Calculated properties

Crystal & Symmetry & Method & Result & experiment \\
\hline
rhombohedral K2Sn2O3 & R-3m & r2SCAN & D_calc 4.06 g/cc; energy relative to competing phases 5 meV atom⁻¹; cohesive energy per atom 3.98 eV atom⁻¹ & density 3.98 g/cm³ (rhombohedral) \\
Lu3SbO6 & R3 & r²SCAN+rVV10 & D_calc 8.94 g/cc; energy relative to competing phases 163 meV atom⁻¹; cohesive energy per atom 6.53 eV atom⁻¹ & - \\
Ti2NaN3 & Imm2 & PBEsol & D_calc 4.03 g/cc & - \\
ilmenite SnCdO3 & - & r2SCAN & D_calc 7.13 g/cc; energy relative to competing phases 1 meV atom⁻¹; cohesive energy per atom 4.21 eV atom⁻¹ & SnCdO3 (perovskite type, Pnma): density 7.615 g/cm³ (X-ray cell volume) \\
AlLiH & P4/mmm & r²SCAN+rVV10 & D_calc 1.71 g/cc; energy relative to competing phases 131 meV atom⁻¹; cohesive energy per atom 2.76 eV atom⁻¹; DOS at the Fermi level 0.16 per eV per atom & - \\
MgPdSe & F-43m & r²SCAN+rVV10 & D_calc 6.16 g/cc; cohesive energy per atom 3.70 eV atom⁻¹; DOS at the Fermi level 0.092 per eV per atom & - \\
beta-GaSe & - & r²SCAN+rVV10 & D_calc 5.04 g/cc; energy relative to competing phases -90 meV atom⁻¹; cohesive energy per atom 3.54 eV atom⁻¹ & density 5.03 g/cm³ (hexagonal) \\
Cs2AgAuCl6 & I4/mmm & r2SCAN & D_calc 4.37 g/cc; energy relative to competing phases -19 meV atom⁻¹; cohesive energy per atom 2.87 eV atom⁻¹ & - \\
CdLi2I4 & I-42m & r²SCAN+rVV10 & D_calc 4.21 g/cc; energy relative to competing phases 17 meV atom⁻¹; cohesive energy per atom 2.55 eV atom⁻¹ & - \\
Al2ScN3 & R3m & r²SCAN+rVV10 & D_calc 3.55 g/cc; cohesive energy per atom 6.05 eV atom⁻¹ & - \\
PtCa3N4 & Immm & r²SCAN+rVV10 & D_calc 5.97 g/cc; energy relative to competing phases 228 meV atom⁻¹; cohesive energy per atom 4.59 eV atom⁻¹; DOS at the Fermi level 0.10 per eV per atom & - \\
NaLiMg2Cl6 & R3 & r2SCAN & D_calc 2.29 g/cc; energy relative to competing phases 32 meV atom⁻¹; cohesive energy per atom 3.49 eV atom⁻¹ & - \\
LuOF & P21/c & r2SCAN & D_calc 8.74 g/cc; energy relative to competing phases -21 meV atom⁻¹; cohesive energy per atom 6.83 eV atom⁻¹ & - \\
NaRbSiO3 & Cmce & r2SCAN & D_calc 3.02 g/cc; energy relative to competing phases 64 meV atom⁻¹; cohesive energy per atom 4.96 eV atom⁻¹ & - \\
ReNbO6 & R3 & r²SCAN+rVV10 & D_calc 5.99 g/cc; energy relative to competing phases 15 meV atom⁻¹; cohesive energy per atom 6.18 eV atom⁻¹ & - \\
IrSrB & P-6m2 & r2SCAN & D_calc 8.77 g/cc; energy relative to competing phases 135 meV atom⁻¹; cohesive energy per atom 5.51 eV atom⁻¹; DOS at the Fermi level 0.23 per eV per atom & - \\